compound	symmetry	case	method	DOS within ~0.4 eV of E_F [states/eV per atom]
tetragonal Pt5Al	P4/mmm	neutral Al vacancy defect (VAl), periodic cell with 54 atoms	HSE06	0.762
triclinic Ca3Ag4Al7	P-1	neutral Al vacancy defect (VAl) (10-fold site), periodic cell with 28 atoms	PBEsol	0.428